Computed values

| compound | space group | case | method | remark | result |
|---|---|---|---|---|---|
| F + Ge system (two neutral atoms in free space) | - | lowest electronic state found, classical scattering, repulsive part of the potential, vs. center-of-mass energy | scalar-relativistic CCSD(T) | not checked against measurements | momentum-transfer cross section (at 100 eV) 2.53 Å²; momentum-transfer cross section (at 300 eV) 1.51 Å²; momentum-transfer cross section (at 1000 eV) 0.711 Å²; momentum-transfer cross section (at 3000 eV) 0.322 Å² |
| wurtzite gallium(III) nitride | - | $\mathrm{Mg_{Ga}}$, charge state -1, free-carrier scattering neglected, defect concentration 1 × 10²⁰ cm⁻³, directionally averaged | r2SCAN + T-matrix and Boltzmann transport | this method missed its lab check on dopants that give free carriers; the defect's scattering is probably a little low | reduction of the lattice thermal conductivity at 300 K 31 %; added thermal resistivity at 300 K 1.9 m K/kW |
| amorphous phase of In-Ga-Zn-O with 1:3:2 cation stoichiometry | - | Ga atom (bonded to 4 O at 1.82 to 1.89 Å) (the 2nd highest in coupling of 3 such), undefected host, quenched structure no. 1 | r2SCAN with semicore states | such values missed their lab check; a learned potential made the glass | quadrupole coupling C_Q of ⁷¹Ga 21.3 MHz |
| amorphous phase of In-Ga-Zn-O with 3:1:1 cation stoichiometry | - | O atom (bonded to 4 In; 2.72 Å from the defect) at an O vacancy holding one H (charge +1; as H on metal; the missing O was bonded to 2 In, 1 Ga and 1 Zn; nearest metals Ga at 1.9 Å, In at 2.4 Å, In at 2.5 Å, Zn at 2.6 Å and In at 3.4 Å) | r²SCAN | not checked against measurements; a learned potential made the glass; without the cell's charged background, about 0.2 eV higher per unit of positive charge; with the core hole its sign may differ | initial-state O 1s binding-energy shift (relative to its element's mean in the defect-free film) -0.08 eV; initial-state O 1s binding-energy shift (relative to the same atom without the defect) 0.11 eV |
| hafnon (hafnium orthosilicate) | - | $\mathrm{N_{O}}$–$\mathrm{H_{i}}$, charge +1, spin 1/2, about C1 symmetry, nucleus: O with 1 Si at 1.64 Å and 2 Hf at 2.12 to 2.31 Å, 2.77 Å from the atom with the most spin | r2SCAN on HSE06 geometries | this charge is never the stable one; the sign means little, as η is near 1 | quadrupole coupling eQVzz/h of ¹⁷O -2.77 MHz |
| surface reaction CH$_{3}$CH(CH$_{3}$)NH$_{2}$_ads → CH$_{3}$C(CH$_{3}$)NH$_{2}$_ads + H_ads on single-crystal Rh(111) | - | - | optB88-vdW//rev-vdW-DF2 | the same calculation in rev-vdW-DF2 missed its lab check | activation barrier from the adsorbed reactant 0.89 eV; energy of the transition state relative to the gas-phase reactant -0.60 eV |
| La atom dissolved interstitially in amorphous Ta$_{50}$Si$_{20}$N$_{30}$ | - | largest-void insertion with ionic relaxation, mean of the per-site values | PBEsol on r2SCAN geometries | the same calculation in r2SCAN missed its lab check; a learned potential made the glass; some hops end in hardly any well; single hops understate the barrier to diffusion | barrier of the easiest single hop 1.32 eV; solution energy at the easiest hop's saddle (against bulk La) 2.20 eV |
| a-Si$_{3}$N$_{4}$ with 4.3 NH$_{2}$/nm² and 4.3 NH/nm² | - | RuO4 adsorbed on a full inhibitor layer of benzenethiol (bound by PhSH + NH2* → C6H5S* + NH3; 3.4 per nm²), 1.16 nm² periodic slab, gas held at 10 Pa | transition-state theory on rev-vdW-DF2//r2SCAN+rVV10 | not checked against measurements; one patch of a glass that a learned potential made; the slab has a lower form; with estimated vibrations | log10 of the equilibrium fractional coverage by the intact molecule, ignoring reactions (250 °C) -9.3 |
| vacant O site in amorphous In–Ga–Zn oxide (In:Ga:Zn = 1:1:2) | - | 162-atom supercell, sample 6 | HSE06 (relaxed in HSE06) | a learned potential made the glass; not checked against measurements | long-range migration barrier from the deepest site (charge +2) 1.19 eV |
| substitutional N on one Si site 5.3 Å below the Si-terminated ZrSi$_{2}$(021) surface | - | axes c < a < b | RPBE on rescaled rev-vdW-DF2 geometries | the same calculation in rev-vdW-DF2 missed its lab check on pure metals | substitution energy (N taken from gaseous NH3 minus 3/2 H2, Si returned to solid Si) 3.29 eV |
| amorphous phase of In-Ga-Zn-O with 10:1:1 cation stoichiometry | - | In atom (bonded to 6 O; 2.60 Å from the defect) at interstitial H (charge -1; as a hydroxyl; nearest metals In at 2.6 Å, In at 2.6 Å, In at 2.6 Å, In at 2.7 Å and In at 3.4 Å) | HSE06 on r2SCAN geometries | such values missed their lab check, which had only other elements; a learned potential made the glass; it may ionize in a larger cell; metals trap two of the electrons, and in HSE06 such forms are almost never as stable as charge +1 | quadrupole coupling C_Q of ¹¹⁵In 120 MHz |
| InGaZnO4 | P2/m | Ir on Ga's site, Ga and Zn ordered in rows, charge +2, atom: Ga with 5 O at 1.86 to 2.39 Å, 3.2 Å from the defect | HSE06 ΔSCF on r2SCAN geometries | such values missed their lab check, which had only other elements | core-level Ga 2p binding-energy shift (relative to the perfect crystal) 0.94 eV |